First-principles data

At the PBEsol level, Cd2Nb2S7 in C2/m, no. 12 shows an average electron effective mass of 0.39 m_e.